Simulation summary

We ran optB88-vdW on a neutral He interstitial in SrBPO5 [P3121] (24-atom cell, from the pure elements) (remark: doubtful: it includes the strain energy of another functional's geometry) and found that its formation energy is 0.89 eV.
We ran hybrid DFT (HSE06) on hafnium incorporated on the titanium sublattice (next to 6 Ge, 4 Si, 2 Ti and 2 W) in monoclinic WTi3Ge4Si4 [#3] (1 in 6) and found that its substitution energy is 0.22 eV.
We ran optB86b-vdW on Br substituting for I (site 3 of 3) in GaI2 [Cm] (1 in 16) (remark: doubtful: it includes the strain energy of another functional's geometry) and found that its substitution energy is -0.37 eV.
We ran hybrid DFT (HSE06) on lanthanum incorporated on the vanadium sublattice in paramontroseite VO2 (1 in 8) (remark: doubtful: the cell isn't fully relaxed) and found that its density of states within about 0.4 eV of the Fermi level is 0.001 states/eV per atom, its net spin moment of the cell is 6 μB and its largest spin moment on one atom is 1.627 μB.
When triclinic Sn3Ba8GeP8 [#1] is calculated with DFT (PBEsol), the energy of mixing from Ba2GeP2 and Ba2SnP2 in the P21/c structure is 4.422 meV/atom.
We ran hybrid DFT (HSE06) on a neutral silver monovacancy (site 1 of 2) in rhombohedral GaAg3Y4 [#166] (32-atom cell, from the pure elements) (remark: doubtful: it includes the strain energy of another functional's geometry) and found that its formation energy is 1.50 eV.
When tetragonal AuRuTa [#107] is calculated with MACE-MPA-0 (machine-learned potential), the formation energy is -0.19 eV/atom.
We ran DFT (r2SCAN) on indium incorporated on the tin sublattice in orthorhombic SnSrO3 [#62] (1 in 8) and found that its lattice constant a is 5.751 Å, its lattice constant b is 8.116 Å, its lattice constant c is 5.744 Å, its mean distance from the doped site to its 6 nearest neighbours is 2.135 Å and its change in volume per atom is 1.124 %.
When a sheet of monoclinic Mo3W2S5Se5 [#8] (2 layers) is calculated with rVV10, the cleavage energy is 0.48 J/m2.
We ran vdW-DF-cx on a neutral Sn vacancy (site 1 of 2) in Sn3SiO8 [Immm] (36-atom cell) and found that its net spin moment of the cell is 4 μB and its largest spin moment on one atom is 0.499 μB.
When the monoclinic CdCu2GeSSe3(0 1 0) surface [#8] (4.0 Å film) is calculated with DFT (r2SCAN), the electron affinity is 3.97 eV.
When antimony incorporated on the indium sublattice in tetragonal InAgTe2 [#122] (1 in 10) is calculated with mBEEF (remark: doubtful: it includes the strain energy of another functional's geometry), the substitution energy is 1.57 eV.
When a neutral niobium monovacancy in orthorhombic ordered Ta0.75Nb0.25P [#44] (32-atom cell, from the pure elements) is calculated with MACE-MPA-0 (machine-learned potential), the formation energy is 3.17 eV.
We ran DFT (r2SCAN) on the tetragonal Al3RhRu3Ti(1 1 0) surface [#99] (8.5 Å film) and found that its work function is 4.64 eV.
When a sheet of TcCl3 [C2/m] (3 layers) is calculated with rVV10, the cleavage energy is 0.33 J/m2.
When a neutral oxygen monovacancy in monoclinic Pb3TeO4I2 [#5] (30-atom cell) is calculated with DFT (r2SCAN), the mean outward shift of the defect site's first shell of neighbours is -0.148 Å and the largest shift of a host atom is 0.364 Å.
When gallium incorporated on the gold sublattice (site 4 of 5) in tetragonal InAu12Mg3 [#123] (1 in 24) is calculated with DFT (r2SCAN) (remark: doubtful), the substitution energy is 0.21 eV.
We ran HSE03 on the tetragonal NiTiGe2(1 0 0) surface [#129] (7.4 Å film) and found that its density of states within about 0.2 eV of the Fermi level is 0.643 states/eV per atom.
We ran DFT (PBEsol) on a neutral tungsten monovacancy in tetragonal ZnPt6W [#123] (32-atom cell) and found that its density of states within about 0.4 eV of the Fermi level is 0.587 states/eV per atom.
When the monoclinic Ni5Ir(0 1 0) surface [#8] (6.4 Å film) is calculated with DFT (PBEsol), the density of states within about 0.2 eV of the Fermi level is 1.650 states/eV per atom, the spin polarisation near the Fermi level is -55.92 % and the largest spin moment on one atom is 0.808 μB.
We ran DFT (r2SCAN) on the monoclinic ordered Cs0.2Rb0.8F(0 1 0) surface [#12] (4.0 Å film) and found that its electron affinity is 0.43 eV.
When trigonal Ge3Si2C [#156] is calculated with DFT (PBEsol), the volume is 17.9 Å³/atom.
When the rhombohedral VTi3CN3(11-20) surface [#160] (5.9 Å film) is calculated with PET-OMAD-S (machine-learned potential), the surface energy is 3.06 J/m2.
We ran DFT (r2SCAN) on monoclinic AuCsTeSe2 [#15] and found that its calculated band gap is 1.35 eV.
When a sheet of trigonal PtSSe [#164] (4 layers) is calculated with rVV10, the electron affinity is 4.56 eV.
When the orthorhombic ZnBaO2(1 0 0) surface [#33] (12.6 Å film) is calculated with hybrid DFT (HSE06), the ionization potential is 3.66 eV.
When Pt substituting for In (site 1 of 2) in InSnSb [R3m] (1 in 8) is calculated with DFT (PBEsol), the density of states within about 0.4 eV of the Fermi level is 0.442 states/eV per atom.
When La2AgSi2 [C2/m] is calculated with PET-OMAD-S (machine-learned potential), the volume is 23.1 Å³/atom.
When the hexagonal Ti4SiC2S(11-20) surface [#187] (6.2 Å film) is calculated with DFT (LDA) (remark: doubtful: it includes the strain energy of another functional's geometry), the surface energy is 2.71 J/m2.
We ran DFT (r2SCAN) on VCr2Pt8 [Immm] and found that its magnetic moment is 0.50 μB/atom.
We ran DFT (r2SCAN) on sulfur incorporated on the nitrogen sublattice (next to 6 Al) in trigonal Al3Sc2YN6 [#164] (1 in 24) (remark: doubtful: it includes the strain energy of another functional's geometry) and found that its substitution energy is 1.29 eV.
When a (100) film of Sc5SbSe5 (about 12 Å thick (on the ordered crystal's own axes), with In for the outermost Sc) is calculated with hybrid DFT (HSE06) (remark: doubtful: this k-mesh is coarse for a metal), the work function is 5.27 eV.